Computed values

Q: What does r2SCAN meta-GGA give for MoMnB3 in Cmcm?
A: The per-atom electron population of the occupied Mo(4d) states is 5.1, the centre of gravity of the occupied Mo 4d states with respect to the Fermi energy is -4.60 eV, the per-atom electron population of the occupied Mn(3d) states is 5.8, the centre of gravity of the occupied Mn 3d states with respect to the Fermi energy is -2.82 eV, the per-atom electron population of the occupied B(2p) states is 2.5 and the centre of gravity of the occupied B 2p states with respect to the Fermi energy is -6.24 eV.

Task: estimate the r2SCAN meta-GGA result for Ca$_2$Rh$_5$SnSi$_2$ in P4/mbm.
Answer: average Bader volume per Ca atom 12.1 Å3, average Bader volume per Rh atom 20.0 Å3, average Bader volume per Sn atom 19.2 Å3 and average Bader volume per Si atom 10.8 Å3

Task: estimate the r2SCAN+U result for RaGdCuO$_2$(BO$_3$) in P4bm.
Answer: absolute value of eQV_zz/h at the boron nucleus 2.74 MHz and highest-frequency B NQR line 1.37 MHz

Q: What does r2SCAN meta-GGA give for CoPt$_4$Cu in P4/mmm?
A: The maximum spin moment within an atomic sphere is 2.26 μB.

Q: What does r2SCAN meta-GGA give for Sc$_4$PNS$_2$ in P2/m?
A: The formation energy per atom is -1.96 eV/atom.

Task: estimate the r2SCAN meta-GGA result for YP$_7$ in P2$_1$/c.
Answer: per-atom electron population of the occupied Y(4d) states 1.9, occupied Y 4d band centre relative to the VBM -2.78 eV, per-atom electron population of the occupied P(3p) states 3.4 and occupied P 3p band centre relative to the VBM -4.12 eV

Q: What does r2SCAN meta-GGA give for CaRuGa$_4$ in Pmma?
A: The absorption cross section per particle volume (C$_{abs}$/V) for a small sphere immersed in water, 400 to 700 nm is 13 μm²/μm³ and the absorption cross section per particle volume (C$_{abs}$/V) for a small sphere immersed in water, 700 to 1350 nm is 6.4 μm²/μm³.

Task: estimate the r2SCAN+U result for Sr$_2$NiPtO$_6$ in Cm.
Answer: magnetization M 0.00 μ_B/atom

Task: estimate the r2SCAN meta-GGA result for Sc3RhGa2AlGe2 in Amm2.
Answer: rigidity modulus 75.8 GPa, elastic modulus 186 GPa, Poisson's ratio 0.22, D$_{calc}$ 5.88 g/cm³, bulk modulus under hydrostatic loading 112 GPa and universal anisotropic index 0.17

Task: estimate the r2SCAN meta-GGA result for HfZrInC in P$\bar{3}$m1.
Answer: 5d-projected local density of states at the Fermi level per eV per hafnium atom 0.38, 4d-projected local density of states at the Fermi level per eV per zirconium atom 0.39, 5s-projected local density of states at the Fermi level per eV per indium atom 0.030, 5p-projected local density of states at the Fermi level per eV per indium atom 0.11 and 2p-projected local density of states at the Fermi level per eV per carbon atom 0.029

Q: What does r2SCAN meta-GGA give for Ti$_5$VC$_6$ in C2/m?
A: The mean atoms-in-molecules (AIM) charge on Ti is 1.78 e, the mean atoms-in-molecules (AIM) charge on V is 1.66 e and the mean atoms-in-molecules (AIM) charge on C is -1.76 e.

Task: estimate the r2SCAN meta-GGA result for Ta$_4$CoRh$_5$ in P$\bar{1}$.
Answer: absolute local spin moment on Co including SOC 1.18 μB

Task: estimate the r2SCAN meta-GGA result for La2CuAgAs2O2 in P-4m2.
Answer: ε″ (interband, 0.5 eV) 18, ε″ (interband, 0.75 eV) 11, ε″ (interband, 1 eV) 1.3, ε″ (interband, 1.25 eV) 0.91, ε″ (interband, 1.5 eV) 1.1 and ε″ (interband, 2 eV) 1.9

Q: What does r2SCAN meta-GGA give for V$_4$W$_5$ in C2/m?
A: The density of states at the Fermi level is 0.68 per eV per atom.

Task: estimate the r2SCAN meta-GGA result for CaAu$_2$GaAl in I$\bar{4}$m2.
Answer: N(E$_F$) with SOC 0.43 per eV per atom

Task: estimate the r2SCAN meta-GGA result for Yb$_2$In$_3$Ga in P3m1.
Answer: absorption cross section per particle volume (C$_{abs}$/V) for a small sphere immersed in water, 400 to 700 nm 9.8 μm²/μm³ and absorption cross section per particle volume (C$_{abs}$/V) for a small sphere immersed in water, 700 to 1350 nm 3.6 μm²/μm³

Task: estimate the r2SCAN meta-GGA result for Zr$_6$Ir$_2$N in P2$_1$/c.
Answer: formation energy per atom -0.90 eV/atom

Task: estimate the r2SCAN meta-GGA result for La$_2$Pt$_9$Ga$_{16}$ in Immm.
Answer: per-atom electron population of the occupied La(5d) states 2.1, centre of gravity of the occupied La 5d states with respect to the Fermi energy -2.84 eV, per-atom electron population of the occupied La(4f) states 0.2, centre of gravity of the occupied La 4f states with respect to the Fermi energy -1.88 eV, per-atom electron population of the occupied Pt(5d) states 8.9 and centre of gravity of the occupied Pt 5d states with respect to the Fermi energy -3.96 eV

Q: What does r2SCAN meta-GGA give for ZrTiCr4 in F-43m?
A: The Drude plasma frequency is 1.90 eV, the rms electron group velocity at E$_F$ is 2.23 ×10⁵ m/s and the ρλ is 31.7 ×10⁻¹⁶ Ω m².

Q: What does r2SCAN meta-GGA give for ScCuB in Cmcm?
A: The ε″ (interband, 0.5 eV) is 15, the ε″ (interband, 0.75 eV) is 9.3, the ε″ (interband, 1 eV) is 6.6, the ε″ (interband, 1.25 eV) is 9.6, the ε″ (interband, 1.5 eV) is 14 and the ε″ (interband, 2 eV) is 17.

Task: estimate the r2SCAN+rVV10 result for Br2I4K2Th in C2/m.
Answer: calculated direct band gap 3.57 eV and calculated band gap including spin-orbit coupling 3.42 eV

Q: What does r2SCAN meta-GGA give for Pd$_3$Au$_2$Ga in Cmmm?
A: The ε″ (interband, 0.5 eV) is 89, the ε″ (interband, 0.75 eV) is 44, the ε″ (interband, 1 eV) is 38, the ε″ (interband, 1.25 eV) is 27, the ε″ (interband, 1.5 eV) is 20 and the ε″ (interband, 2 eV) is 16.

Task: estimate the HSE06 hybrid DFT result for La$_3$Os$_2$O$_{10}$ in C2/m.
Answer: calculated direct band gap 1.33 eV

Q: What does r2SCAN+rVV10 shifted to the HSE06 gap give for C$_{30}$H$_{28}$B$_2$N$_2$O$_4$ in P$\bar{1}$?
A: The lowest photon energy with direct absorption coefficient α$_{dir}$ ≥ 1 μm⁻¹ is 3.38 eV, the calculated offset of the absorption onset above the band gap is 0.02 eV, the lowest photon energy with direct absorption coefficient α$_{dir}$ ≥ 10 μm⁻¹ is 3.41 eV, the linear absorption coefficient (direct transitions, 589 nm) is 0.00 per μm and the ideal solar cell efficiency for a 0.5 μm thick absorber with direct absorption only is 1.8 %.